First-principles data

(101)-oriented Zr2Ir surface [I4/mcm], 8.5 Å thick film by optB88-vdW => surface energy 2.03 J/m²
Ba [Fm-3m], (111) surface, 14.3 Å film by LDA => surface energy 0.39 J/m²
hcp Ru [P63/mmc], (0001) surface, 8.5 Å film by r2SCAN (remark: doubtful: it includes the strain energy of another functional's geometry) => surface energy 2.79 J/m²
(110)-oriented MoSi2-type Hf2Cu surface, 8.8 Å thick film by PBE (remark: doubtful: it includes the strain energy of another functional's geometry) => surface energy 1.96 J/m²
(11-20)-oriented ordered K0.8Na0.2Cl surface [R-3m], 8.8 Å thick film by PBE => surface energy 0.24 J/m²
(11-20)-oriented ordered Ta0.5Nb0.5N surface [P-6m2], 5.9 Å thick film by PET-OMAD-S (machine-learned potential) => surface energy 2.90 J/m²
BiSI [Pnma], (010) surface, 8.3 Å film by r2SCAN (remark: doubtful: it includes the strain energy of another functional's geometry) => surface energy 0.24 J/m²
orthorhombic tridymite (SiO2) [C222_1], (110) slab, 13.1 Å thick film by LDA (remark: doubtful: it includes the strain energy of another functional's geometry) => surface energy 1.92 J/m² [measured: SiO2 (amorphous): mean surface energy 0.259 J/m² (296 K, heat of solution)]
(001)-oriented Ba2IrO4 surface [I4/mmm], 19.6 Å thick film by SevenNet-l3i5 (machine-learned potential) => surface energy 0.36 J/m²
rutile TiO2 [P42/mnm], (100) surface, 9.2 Å film by PBEsol => surface energy 0.81 J/m² [measured: TiO2 (rutile, P42/mnm): mean surface energy 2.2 J/m² (surface enthalpy)]
NiCuAl [Imm2], (100) surface, 9.7 Å film by PBE => surface energy 1.81 J/m²
nisbite (NiSb2), (010) slab, 6.3 Å thick film by LDA => surface energy 1.16 J/m²